Calculated properties

InPd2RuMg3Ge2 (Amm2, orthorhombic) was studied in PET-OMat-S (machine-learned potential), where its shear modulus (Hill average) equals 33.05 GPa, its Young's modulus (Hill average) equals 88.58 GPa, its highest zone-centre vibration of the computed cell equals 279.7 cm⁻¹, its energy of mixing from Mg3RuPd2Ge3 and Mg3RuPd2In3 in the P-62m structure equals -5.164 meV/atom, its Poisson's ratio (Hill average) equals 0.340 and its longitudinal speed of sound in a polycrystal equals 4.439 km/s.